compound & symmetry & method & result \\
\hline
La$_5$Rh & C2/m & DFT-r2SCAN & resistivity × MFP, worst axis 43.7 ×10⁻¹⁶ Ω m² \\
Nb3MnRu4 & Pmmm & DFT-r2SCAN & resistivity × MFP, worst axis 63.9 ×10⁻¹⁶ Ω m²; current spin polarisation P 4 % \\
LaPdAuSn & P$\bar{6}$m2 & DFT-r2SCAN & resistivity × MFP, worst axis 37.6 ×10⁻¹⁶ Ω m² \\
YSc$_2$Ag & P4mm & DFT-r2SCAN & resistivity × MFP, worst axis 37.4 ×10⁻¹⁶ Ω m²; current spin polarisation P -19 % \\
CuNi$_2$SeS$_2$ & Cmc2$_1$ & DFT-r2SCAN & resistivity × MFP, worst axis 70.1 ×10⁻¹⁶ Ω m² \\
Sr$_2$MgPt$_3$Si$_4$ & P$\bar{4}$m2 & DFT-r2SCAN & resistivity × MFP, worst axis 26.3 ×10⁻¹⁶ Ω m² \\
Ni$_2$Pt & I4$_1$/amd & DFT-r2SCAN & resistivity × MFP, worst axis 8.33 ×10⁻¹⁶ Ω m²; current spin polarisation P 15 % \\
Ca2Ir2In3Al & Cm & DFT-r2SCAN & resistivity × MFP, worst axis 34.1 ×10⁻¹⁶ Ω m² \\
MnAu$_6$ & P4/mmm & DFT-r2SCAN & resistivity × MFP, worst axis 18.3 ×10⁻¹⁶ Ω m² \\
Ag4Zn5Al2 & P2/m & DFT-r2SCAN & resistivity × MFP, worst axis 14.3 ×10⁻¹⁶ Ω m² \\
Ca$_3$Mg$_2$Sn$_4$ & C2/m & DFT-r2SCAN & resistivity × MFP, worst axis 104 ×10⁻¹⁶ Ω m² \\
Co$_2$FeGe & P4/mmm & DFT-r2SCAN & resistivity × MFP, worst axis 15.0 ×10⁻¹⁶ Ω m²; current spin polarisation P 88 % \\
MgNi$_2$H$_3$ & Cmce & DFT-r2SCAN & resistivity × MFP, worst axis 23.1 ×10⁻¹⁶ Ω m² \\
Fe$_4$Rh$_4$Pt$_5$ & I4/m & DFT-r2SCAN & resistivity × MFP, worst axis 14.7 ×10⁻¹⁶ Ω m²; current spin polarisation P 45 % \\
La$_5$Zn$_2$Bi & I4/mcm & DFT-r2SCAN & resistivity × MFP, worst axis 42.0 ×10⁻¹⁶ Ω m²; current spin polarisation P -5 % \\
Y2ScAgN & P4/mmm & DFT-r2SCAN & resistivity × MFP, worst axis 38.0 ×10⁻¹⁶ Ω m² \\
YPd$_2$Pt & P4/mmm & DFT-r2SCAN & resistivity × MFP, worst axis 14.9 ×10⁻¹⁶ Ω m² \\
Cu$_3$Ag$_4$ & I4mm & DFT-r2SCAN & resistivity × MFP, worst axis 9.72 ×10⁻¹⁶ Ω m² \\
Mo2Rh5Pt5 & C2/m & DFT-r2SCAN & resistivity × MFP, worst axis 15.5 ×10⁻¹⁶ Ω m² \\
Sr$_2$IrPt$_3$Si$_4$ & P$\bar{4}$m2 & DFT-r2SCAN & resistivity × MFP, worst axis 152 ×10⁻¹⁶ Ω m² \\
MgCo$_3$Ga$_2$ & P4/mmm & DFT-r2SCAN & resistivity × MFP, worst axis 21.3 ×10⁻¹⁶ Ω m² \\
CaZr$_2$Ir$_2$ & I4/mmm & DFT-r2SCAN & resistivity × MFP, worst axis 20.0 ×10⁻¹⁶ Ω m² \\
Pa$_4$NpO$_{10}$ & R$\bar{3}$m & DFT-r2SCAN & resistivity × MFP, worst axis 601 ×10⁻¹⁶ Ω m²; current spin polarisation P 100 % \\
RbTi$_2$Br$_8$ & P$\bar{1}$ & r2SCAN+U+rVV10 & resistivity × MFP, worst axis 305 ×10⁻¹⁶ Ω m²; current spin polarisation P 100 % \\
CrTi$_2$Se$_4$ & C2/m & DFT-r2SCAN & resistivity × MFP, worst axis 153 ×10⁻¹⁶ Ω m²; current spin polarisation P 91 % \\
CuAuIn & Imma & DFT-r2SCAN & resistivity × MFP, worst axis 12.9 ×10⁻¹⁶ Ω m² \\
Y$_4$Ni$_3$Ga$_{16}$ & P4/mmm & DFT-r2SCAN & resistivity × MFP, worst axis 49.2 ×10⁻¹⁶ Ω m² \\
HfZrTiNi$_3$PdAs$_4$ & Pm & DFT-r2SCAN & resistivity × MFP, worst axis 155 ×10⁻¹⁶ Ω m² \\
TiSnAs & P4/nmm & DFT-r2SCAN & resistivity × MFP, worst axis 22.3 ×10⁻¹⁶ Ω m² \\
LaAu$_2$InSn & P4/nmm & DFT-r2SCAN & resistivity × MFP, worst axis 22.9 ×10⁻¹⁶ Ω m² \\
Mg$_6$InBi & P4/mmm & DFT-r2SCAN & resistivity × MFP, worst axis 12.7 ×10⁻¹⁶ Ω m² \\
SrBiO3 & R-3c & DFT-r2SCAN & resistivity × MFP, worst axis 29.1 ×10⁻¹⁶ Ω m² \\